DFT results

GGA-PBEsol run on Ni3CrS4 (P-43m, #215) finished: density of states within about 0.4 eV of the Fermi level = 0.793 states/eV per atom, spin polarisation near the Fermi level = -4.66 %, largest spin moment on one atom = 0.118 μB
r²SCAN run on V3P (Pm-3n, #223) (remark: doubtful: the average over energy may be far from the value at the Fermi level itself, and can even change the other way) finished: density of states within about 0.4 eV of the Fermi level = 0.734 states/eV per atom
r²SCAN run on CrAg3S4 (Fmm2) finished: density of states within about 0.4 eV of the Fermi level = 0.397 states/eV per atom, spin polarisation near the Fermi level = 61.62 %, largest spin moment on one atom = 1.590 μB
HSE12 run on SrBiO2Br (P21/m), (010) surface, 4.2 Å film finished: calculated band gap = 4.53 eV
r²SCAN run on PtPd3Cu3 (R-3) finished: energy of formation = -0.10 eV per atom
vdW-DF-cx run on Ag4Zr (Immm, #71) finished: density of states within about 0.2 eV of the Fermi level = 0.456 states/eV per atom
BEEF-vdW run on NbNi (P4/mmm), (101) surface, 13.2 Å film finished: density of states within about 0.2 eV of the Fermi level = 1.128 states/eV per atom
r2SCAN+rVV10 run on Ti4PbZnN2 (P-6m2, #187) finished: density of states within about 0.4 eV of the Fermi level = 0.550 states/eV per atom